Simulation summary

* H interstitial in an amorphous Ga-Zn mixed oxide (Ga:Zn = 1:5 by moles of metal), H bound to a pair of Zn atoms at distances of 1.69 and 1.70 Å, q = 0, no O closer to H than the one at 2.44 Å: r²SCAN (remark: a learned potential made the glass) net charge on H by Bader partitioning -0.30 e
* O vacancy occupied by a single H atom in amorphous In-Ga-Zn-O (In:Ga:Zn = 3:1:1), total charge 0, r(H–Zn) = 1.73 Å, r(H–In) = 1.90 Å, r(H···O) = 2.74 Å to the nearest O: r²SCAN (remark: a learned potential made the glass) net charge on H by Bader partitioning -0.47 e
* one hydrogen atom introduced into the amorphous Pd78Cu6Si16 structure, single cell, highest saddle point on the lowest-barrier percolation path, Pd neighbors at 1.66, 1.72 and 1.74 Å: r²SCAN (remark: a learned potential made the glass) atoms-in-molecules (AIM) net charge on the H atom -0.07 e, approximate partial molar volume of hydrogen (per atom) 4.6 Å3, largest displacement of any host atom (here Pd) 0.20 Å
* TaB2 [P6/mmm, no. 191], migration of the hydrogen interstitial, at the highest-energy saddle point for 3D diffusion, H coordinated by 2 B: r²SCAN (remark: the real crystal is probably full of vacancies, unlike this ideal one) QTAIM atomic charge q(H) -0.80 e, V_Bader(H) 3.5 Å3
* V_O–H complex with a single H in low-density a-InGaZnO4 (density 5.53 g/cm³), total charge 0, r(H–Ga) = 1.62 Å, r(H–In) = 2.10 Å, r(H···O) = 2.60 Å to the nearest O: r²SCAN (remark: a learned potential made the glass) net charge on H by Bader partitioning -0.44 e
* H at an interstitial site in amorphous In-Ga-Zn oxide (In:Ga:Zn = 2:1:2 at. ratio), H bound to a pair of Zn atoms at distances of 1.75 and 1.82 Å, q = 0, no O closer to H than the one at 2.33 Å: r²SCAN (remark: a learned potential made the glass) net charge on H by Bader partitioning -0.18 e
* GaN [P63mc, no. 186], H occupying an interstitial site at a (0001) extrinsic fault, in the q = +1 charge state: r²SCAN QTAIM charge q(H) on the minimum-energy site in or adjoining the fault 0.24 e, nearest-neighbour distance for H at its most stable site in or next to the fault 1.009 Å, Bader charge on H in the bulk-like region far from the fault 0.24 e, H nearest-neighbour distance far from the fault plane 1.008 Å
* WN [Pm-3m, no. 221], hydrogen trapped by the nitrogen vacancy, H adjacent to 4 W: r²SCAN QTAIM atomic charge q(H) -0.51 e, V_Bader(H) 6.3 Å3
* AlNi3 [Pm-3m, no. 221], hydrogen trapped by the nickel vacancy, H adjacent to 5 Ni: r²SCAN (remark: run without spin, though r2SCAN would give the crystal moments) QTAIM atomic charge q(H) -0.21 e, V_Bader(H) 3.4 Å3
* one hydrogen atom introduced into the amorphous WSi2 structure, in one cell, at the highest saddle of the easiest endless path, with nearby atoms Si 1.74, W 1.81, W 2.24 Å away: r²SCAN (remark: a learned potential made the glass) atoms-in-molecules (AIM) net charge on the H atom -0.50 e, approximate partial molar volume of hydrogen (per atom) 2.8 Å3, largest displacement of any host atom (here Si) 0.20 Å
* AlN [P63mc, no. 186], H interstitial at the (0001) I2 stacking fault, in the q = +1 charge state: r²SCAN net atomic charge of H from Bader analysis, lowest-energy site in the fault 0.39 e, nearest-neighbor distance of H at the most stable fault site 1.036 Å, Bader charge on H in the bulk-like region far from the fault 0.22 e, H nearest-neighbour distance far from the fault plane 1.008 Å
* Nb [Im-3m, no. 229], interstitial hydrogen atom, energetically preferred site, H with 4 neighboring Nb: r²SCAN QTAIM atomic charge q(H) -0.68 e, V_Bader(H) 4.4 Å3
* an O vacancy holding one H in amorphous In-Ga-Zn oxide (In:Ga:Zn = 1:4:1), charge 0, with H bonded to Ga at 1.59 Å, Ga at 1.92 Å, and 2.46 Å from the nearest O: r²SCAN (remark: a learned potential made the glass) net charge on H by Bader partitioning -0.46 e
* single H substituting for one O in amorphous Ga–Zn oxide of composition Ga:Zn = 1:1, total charge 0, r(H–Ga) = 1.61 Å, r(H–Zn) = 1.68 Å, r(H···O) = 2.57 Å to the nearest O: r²SCAN (remark: a learned potential made the glass) net charge on H by Bader partitioning -0.43 e
* an O vacancy holding one H in amorphous In-Ga-Zn oxide (In:Ga:Zn = 4:1:1), charge 0, with H bonded to In at 1.91 Å, In at 2.05 Å, and 2.70 Å from the nearest O: r²SCAN (remark: a learned potential made the glass) net charge on H by Bader partitioning -0.48 e
* W [Pm-3n, no. 223], H–vacancy complex, most stable of the nonequivalent W vacancy sites, H neighboring 4 W: r²SCAN QTAIM atomic charge q(H) -0.39 e, V_Bader(H) 4.7 Å3
* one hydrogen atom introduced into the amorphous Ta4N5 structure, in one cell, at the most stable site, with nearby atoms N 1.03, N 1.99, Ta 2.63 Å away: r²SCAN (remark: a learned potential made the glass) atoms-in-molecules (AIM) net charge on the H atom 0.45 e, approximate partial molar volume of hydrogen (per atom) -0.7 Å3, largest displacement of any host atom (here N) 0.13 Å
* an extra H atom in amorphous Ir45Ta55, in one cell, at the most stable site, with nearby atoms Ta 1.90, Ta 1.96, Ta 2.09, Ta 2.11 Å away: r²SCAN (remark: a learned potential made the glass) atoms-in-molecules (AIM) net charge on the H atom -0.61 e, approximate partial molar volume of hydrogen (per atom) 1.4 Å3, largest displacement of any host atom (here Ir) 0.12 Å
* V2N [P-31m, no. 162], hydrogen trapped by the nitrogen vacancy, most stable of the nonequivalent N vacancy sites, H neighboring 6 V: r²SCAN QTAIM atomic charge q(H) -0.74 e, V_Bader(H) 4.7 Å3
* O vacancy occupied by a single H atom in amorphous In-Ga-Zn-O (In:Ga:Zn = 1:3:6), H bound to a pair of Zn atoms at distances of 1.66 and 1.76 Å, q = 0, no O closer to H than the one at 2.67 Å: r²SCAN (remark: a learned potential made the glass) net charge on H by Bader partitioning -0.45 e
* Al [Fm-3m], interstitial H, most stable site, H next to 4 Al: r²SCAN QTAIM atomic charge q(H) -1.17 e, V_Bader(H) 8.0 Å3
* O vacancy occupied by a single H atom in amorphous In-Ga-Zn-O (In:Ga:Zn = 1:1:4), defect charge 0, H lying 2.82 Å from the closest O and bound to Zn at 1.71 and 1.75 Å and to In at 2.30 Å: r²SCAN (remark: a learned potential made the glass) net charge on H by Bader partitioning -0.46 e
* Cu [Fm-3m, no. 225], (111) cleavage with H occupying interstitial sites on the fracture plane, H at the cleaved surface after relaxation, H areal density 4.52 nm⁻², i.e. 1 per 4 in-plane primitive cells, uncharged cell, interlayer spacing 2.06 Å at the cut: r²SCAN QTAIM atomic charge q(H) -0.29 e, shortest H-Cu interatomic distance 1.719 Å, vertical position of H with respect to the outermost host atom (positive outward) 0.91 Å
* Ta [Im-3m, no. 229], H–vacancy complex, H adjacent to 5 Ta: r²SCAN QTAIM atomic charge q(H) -0.59 e, V_Bader(H) 5.9 Å3
* an O vacancy holding one H in amorphous In-Ga-Sn-Zn oxide (In:Ga:Sn:Zn = 2:1:1:2), charge 0, with H bonded to Sn at 1.87 Å, In at 2.09 Å, and 2.55 Å from the nearest O: r²SCAN (remark: a learned potential made the glass) net charge on H by Bader partitioning -0.47 e
* single H substituting for one O in amorphous In–Ga oxide of composition In:Ga = 1:5, q = 0, H–Ga = 1.58 Å, nearest O at 2.46 Å from H: r²SCAN (remark: a learned potential made the glass) net charge on H by Bader partitioning -0.42 e
* ZrB2 [P6/mmm, no. 191], hydrogen trapped by the boron vacancy, H adjacent to 1 B: r²SCAN QTAIM atomic charge q(H) -0.61 e, V_Bader(H) 4.8 Å3
* Rh [Fm-3m, no. 225], interstitial hydrogen atom, energetically preferred site, H with 6 neighboring Rh: r²SCAN QTAIM atomic charge q(H) -0.08 e, V_Bader(H) 2.3 Å3
* O vacancy occupied by a single H atom in amorphous In-Ga-Zn-O (In:Ga:Zn = 1:1:2), H bound to a pair of Zn atoms at distances of 1.63 and 1.82 Å, q = 0, no O closer to H than the one at 2.77 Å: r²SCAN (remark: a learned potential made the glass) net charge on H by Bader partitioning -0.45 e
* VN [P-6m2], H migration by the interstitial mechanism, at the highest saddle for diffusion in three dimensions, H next to 1 N, host N displaced off the lattice sites: r²SCAN QTAIM atomic charge q(H) 0.17 e, V_Bader(H) 1.5 Å3
* interstitial H in amorphous In-Ga-Zn oxide (In:Ga:Zn = 3:1:2), charge 0, with H bonded to Zn at 1.84 Å, In at 2.31 Å, and 2.17 Å from the nearest O: r²SCAN (remark: a learned potential made the glass) net charge on H by Bader partitioning -0.12 e
* ZnO [P63mc, no. 186], hydrogen interstitial at the I1 intrinsic stacking fault on the (0001) plane, in the q = +1 charge state: r²SCAN net atomic charge of H from Bader analysis, lowest-energy site in the fault 0.52 e, nearest-neighbor distance of H at the most stable fault site 0.965 Å, Bader charge on H in the bulk-like region far from the fault 0.52 e, H nearest-neighbour distance far from the fault plane 0.964 Å